First-principles data

monoclinic PdNiSi2 in P21/m; DFT (PBEsol); E_f: -0.57 eV atom⁻¹
monoclinic ordered YScAl0.5In0.5N3 in P2/m; DFT-LDA; CBM effective mass: 0.36 m₀
ordered PbS0.25Se0.25Te0.5, 2D form; rev-vdW-DF2 (remark: doubtful); hole effective mass (harmonic mean over directions): 0.278 m₀
La3TiAl2O9 in P4/mmm; DFT (PBEsol); lattice parameter a: 3.830 angstrom; unit-cell parameter c: 11.49 angstrom; theoretical density: 6.527 g/cm^3; ⟨d_NN⟩: 2.053 angstrom; d_min(Al–first shell): 1.867 angstrom; distance from Al to its farthest first-shell neighbor: 1.915 angstrom
RuPBr in P-6m2, at 0.5 GPa; rVV10; magnetic moment: 0.60 μB per atom
rhombohedral ordered AlP0.25As0.75 in R3m; DFT-LDA (remark: without LO-TO splitting); maximum zone-center phonon frequency (no LO-TO splitting): 442 cm-1
monoclinic ordered Ge1.5Si1.5P4 in C2; DFT-LDA (remark: doubtful: it includes the strain energy of another functional's geometry); E_f: 0.12 eV atom⁻¹
MnFeCo4Ni2 in P3m1; DFT-LDA; D(E) averaged from about 0.2 eV below to about 0.2 eV above E_F: 1.301 states/eV per atom; spin polarization P close to the Fermi level: -17.93 %; maximum site-projected spin moment: 1.983 Bohr magnetons